Simulation summary

glassy Al2MgO4, carbon interstitial defect (C_i), mean over sites; HSE06 (remark: this method failed its lab check; a learned potential made the glass); effective correlation energy U for charge state +2 2.71 eV; effective correlation energy U for charge state +1 -0.43 eV; effective correlation energy U for charge state 0 0.40 eV; effective correlation energy U for charge state -1 0.88 eV; effective correlation energy U for charge state -2 -0.16 eV
amorphous Al2O3, Co on Al's site, mean over sites; HSE06 (remark: this method failed its lab check; a learned potential made the glass); effective correlation energy U for charge state -1 3.47 eV
glassy ZrO2, substitutional arsenic impurity at the oxygen site (AsO), mean over sites; HSE06 (remark: this method failed its lab check; a learned potential made the glass); effective correlation energy U for charge state 0 -0.65 eV
glassy SiO2, substitutional germanium impurity at the silicon site (GeSi), mean over sites; HSE06 (remark: this method failed its lab check; a learned potential made the glass; HSE06 spreads holes too much in silica); effective correlation energy U for charge state -1 -0.32 eV
amorphous Ga2O3, Sn on Ga's site, mean over sites; HSE06 (remark: this method failed its lab check; a learned potential made the glass); effective correlation energy U for charge state 0 -0.77 eV
glassy In2O3, substitutional molybdenum impurity at the indium site (MoIn), mean over sites; HSE06 (remark: this method failed its lab check; a learned potential made the glass); effective correlation energy U for charge state +2 0.79 eV
glassy GeO2, oxygen vacancy defect (VO), mean over sites; HSE06 (remark: this method failed its lab check; a learned potential made the glass); effective correlation energy U for charge state +1 -0.67 eV; effective correlation energy U for charge state 0 3.16 eV; effective correlation energy U for charge state -1 -0.66 eV
glassy La2Si2O7, substitutional vanadium impurity at the lanthanum site, mean over sites; HSE06 (remark: this method failed its lab check; a learned potential made the glass); effective correlation energy U for charge state +1 1.11 eV; effective correlation energy U for charge state 0 1.30 eV
glassy Ta2O5, substitutional iron impurity at the tantalum site (FeTa), mean over sites; HSE06 (remark: this method failed its lab check; a learned potential made the glass); effective correlation energy U for charge state -2 2.27 eV
amorphous La2O3, interstitial Ag, mean over sites; HSE06 (remark: this method failed its lab check; a learned potential made the glass); effective correlation energy U for charge state +2 0.00 eV; effective correlation energy U for charge state +1 2.38 eV; effective correlation energy U for charge state 0 -0.46 eV
glassy TeO2, substitutional antimony impurity at the tellurium site (SbTe), mean over sites; HSE06 (remark: this method failed its lab check; a learned potential made the glass); effective correlation energy U for charge state 0 -1.53 eV
glassy Si4N2O5, substitutional fluorine impurity at the oxygen site (FO), mean over sites; HSE06 (remark: this method failed its lab check in oxides; a learned potential made the glass; HSE06 spreads holes too much in silica; only 2 of 6 sites gave a value); effective correlation energy U for charge state 0 0.10 eV
amorphous Zr2Al2O7, Ta on Zr's site, mean over sites; HSE06 (remark: this method failed its lab check; a learned potential made the glass); effective correlation energy U for charge state 0 0.74 eV
glassy As2Se3, holes trapped by the film itself, mean over sites; HSE06 (remark: this method missed its lab check; a learned potential made the glass); effective correlation energy U for charge state +1 -0.34 eV
glassy HfSiO4, substitutional cobalt impurity at the silicon site (CoSi), mean over sites; HSE06 (remark: this method failed its lab check; a learned potential made the glass); effective correlation energy U for charge state -1 0.95 eV; effective correlation energy U for charge state -2 2.89 eV
amorphous HfAl2O5, In on Hf's site, mean over sites; HSE06 (remark: this method failed its lab check; a learned potential made the glass); effective correlation energy U for charge state -2 -1.07 eV